First-principles data

Task: estimate the PET-OMat-S (machine-learned potential) result for a neutral Sb-on-Ga antisite in Al3GaSb4 [P3m1, no. 156] (32-site supercell, all Δμ = 0 relative to the elemental phases).
Answer: formation energy E_f 1.5 eV

Q: What does r²SCAN give for a (100)-oriented surface of Zn9CaSr2 [C2/m, no. 12] (9.0 Å thick)?
A: The surface formation energy is 0.7 J/m2.

Q: What does r²SCAN give for GaAlGe4Sb2 [I-4, no. 82] (remark: doubtful: the gap is so narrow that the bands may be inverted)?
A: The average electron effective mass is 0.13 m_e.

Task: estimate the GAM result for a neutral Sn-site vacancy in SnZrNi2O6 [R3, no. 146] (40-site supercell) (remark: not the ground state; doubtful: the moment doesn't fit the electron count, so bands are partly filled on this k-mesh).
Answer: total magnetic moment per cell 12.52 Bohr magnetons and highest spin moment of any atom 1.488 Bohr magnetons